| Formula | Symmetry | Case | Theory | Result |
|---|---|---|---|---|
| BiVS4 | P2/m | - | PBE+D3(BJ) | heat of formation -0.53 eV/atom |
| 1T-hafnium(IV) selenide | - | +1% biaxial strain in the (0001) plane | DFT (LDA) | energy difference ΔE with respect to the unstrained lattice 1.821 meV/atom; average in-plane stress (tensile positive) 1.423 GPa |
| ordered Ga0.5Al0.5As0.25Sb0.75 | Pm | - | MACE-MPA-0 (machine-learned potential) | wavenumber of the lowest-lying optical phonon at the Brillouin zone centre (negative if imaginary) 49.81 cm^-1 |
| La2GeSiO7 | Cm | on the lattice of In2GeSiO7 | DFT-HSE06 | calculated min. direct gap 6.245 eV |